DFT (r2SCAN) run on PtRhSi₄Y₂ [Amm2, no. 38] finished: single-crystal elastic constant C11 = 203 GPa, single-crystal elastic constant C12 = 79.0 GPa, single-crystal elastic constant C13 = 126 GPa, single-crystal elastic constant C22 = 188 GPa, single-crystal elastic constant C23 = 108 GPa, single-crystal elastic constant C33 = 219 GPa